Calculated properties

ScAlSi2O7 (C2) / PBE0 / calculated VBM–CBM gap 7.3 eV
trigonal PtNiAl3(11-20) slab (P3m1, #156), 4.1 Å thick film / DFT-PBE / surface formation energy 1.5 J m-2
orthorhombic TiSi3O8 (Immm, #71), N incorporated on the O sublattice (site 2 of 3), 1/24 substitution / PW91 / net μ_spin per cell 1 Bohr magnetons / maximum spin magnetic moment on a single atom 0.760 Bohr magnetons
rhombohedral Hg4ZnSeTe4 (R3m, #160) / PET-OMat-S (machine-learned potential) / elastic constant C44 13.75 GPa
monoclinic GeSi2N4 (P21/m, #11) / DFT-PBE / a-axis lattice constant 7.793 Å / unit-cell parameter b 2.985 Å / c-axis length 7.824 Å / density 3.881 g/cc / ⟨dNN⟩ 1.758 Å / conventional unit-cell parameter β 119.7 degrees
Mg2ZrTiS6 (R3), neutral Mg vacancy (site 2 of 2), 40-atom cell, from the pure elements / PET-MAD-S 1.6+D3(BJ) (machine-learned potential) / defect formation energy 5.1 eV
orthorhombic WMo3(110) slab (Cmme, #67), 7.8 Å thick film / DFT-PBE / ⟨dNN⟩ 2.583 Å / slab thickness between the outermost nuclei 6.130 Å / minimum distance between any two atoms 2.539 Å
rhombohedral PbTi4P6O24 (R-3, #148), neutral vacant Ti site (site 2 of 2), 35-atom cell, chemical potentials of the pure elements / DFT-PBEsol / defect formation energy 17.1 eV
Fe2PCl (P4mm) / DFT (LDA) / net spin moment 1.1 μB per atom
marcasite-type FeP2(010) slab, 14.0 Å thick film / LAK (remark: doubtful: it includes the strain energy of another functional's geometry) / surface formation energy 1.5 J m-2
W4Mo (C2/m), (100) surface, 6.4 Å film / r²SCAN+rVV10 / electron work function 4.5 eV
AlAs(110) slab, 16.2 Å thick film / RPBE / electron affinity (EA) 4.0 eV [measured: AlAs (F-43m): electron affinity 3.5 eV (300 K)]
orthorhombic Mn3Co3Ge2 (Amm2, #38) / DFT-PBE / N(E) within ~0.4 eV of EF 1.135 states/eV per atom / spin polarisation in the vicinity of the Fermi level -15.23 % / maximum spin magnetic moment on a single atom 1.957 Bohr magnetons
monoclinic SiGe2N4 (P21/m, #11) / DFT-PBEsol / density 4.642 g/cc / ⟨dNN⟩ 1.778 Å / a-axis lattice constant 7.883 Å / unit-cell parameter b 3.024 Å / c-axis length 7.916 Å / conventional unit-cell parameter β 119.6 degrees
orthorhombic Si3C2Ge(110) slab (C2221, #20), 4.6 Å thick film / PET-OMAD-S (machine-learned potential) / surface formation energy 1.3 J m-2
YScInN3, (010) slab, about 7 Å thick, orientation given in the ordered crystal's axes, with aluminum in place of the outermost yttrium / SCAN / calculated VBM–CBM gap 1.0 eV
rhombohedral Sn4PbS3Te2(11-20) slab (R3m, #160), 6.5 Å thick film / DFT-r2SCAN / valence band maximum below the vacuum level 4.5 eV
tetragonal Ga3NSb2 (I-4m2, #119) / DFT-r2SCAN / N(E) within ~0.2 eV of EF 0.226 states/eV per atom
Ga2AlAs3 (Imm2), (010) surface, 18.1 Å film / DFT (LDA) (remark: doubtful: it includes the strain energy of another functional's geometry) / surface formation energy 0.8 J m-2
orthorhombic HfZr2CN2(001) slab (Immm, #71), 4.9 Å thick film / r²SCAN+rVV10 (remark: doubtful: it includes the strain energy of another functional's geometry) / surface formation energy 2.9 J m-2
monoclinic ScTaS6 (Pm, #6), neutral vacant Sc site, calculated in a cell of 32 atoms / r²SCAN+D3(BJ) / avg. 1NN radial relaxation around the defect (+ outward, − inward) -0.093 Å / displacement d_max of the most displaced host atom 0.231 Å
orthorhombic HfTiSi4(010) slab (Amm2, #38), 5.4 Å thick film / DFT-PBE / electron work function 4.5 eV
orthorhombic Si2C(010) slab (C2221, #20), 3.7 Å thick film / DFT-r2SCAN (remark: doubtful: it includes the strain energy of another functional's geometry) / surface formation energy 1.0 J m-2
cubic Rb2SiF6 (Fm-3m, #225) / DFT-PBE / mean atomic volume 18 A^3/atom
tetragonal SnO, 2D sheet, 1 ML / PBE+D3(BJ) / electron affinity (EA) 2.4 eV [measured: SnO (P4/nmm): electron affinity 3.8 eV (printed film about 4 nm thick, UPS)]
BiSbSTe2, Sn incorporated on the Bi sublattice in a sheet, 1/4 substitution / DFT-HSE06 (remark: doubtful) / net μ_spin per cell 0.500 Bohr magnetons / maximum spin magnetic moment on a single atom 0.094 Bohr magnetons
ZnTe(110) slab, 15.0 Å thick film / HSE06@PBE / calculated VBM–CBM gap 2.5 eV [measured: bulk ZnTe (sphalerite, F-43m): band gap 2.2 eV]
α′-Ag3In (Pm-3m, #221), Cd incorporated on the In sublattice, 1/8 substitution / optB86b-vdW (remark: doubtful: it includes the strain energy of another functional's geometry) / substitution energy E_sub -0.2 eV
ZnSiPAs, (11-20) slab, about 8 Å thick, orientation given in the ordered crystal's axes, with antimony in place of the outermost arsenic / DFT-PBEsol / electron affinity (EA) 4.6 eV
tetragonal GaAl2NP2(100) slab (I-4m2, #119), 3.7 Å thick film / DFT-PBE / valence band maximum below the vacuum level 5.1 eV
L12 AgPt3 (Pm-3m, #221) / DFT-r2SCAN (remark: doubtful: it includes the strain energy of another functional's geometry) / mixing enthalpy (reference states: Ag and Pt, both in space group Fm-3m) 2.186 meV per atom
tetragonal Ti2CN(110) slab (P4/mmm, #123), 6.4 Å thick film / DFT-PBEsol / surface formation energy 1.7 J m-2